DFT results

At the rev-vdW-DF2 level, Pd3SnSSe4 (P3m1, #156) shows a density of states within about 0.2 eV of the Fermi level of 0.433 states/eV per atom.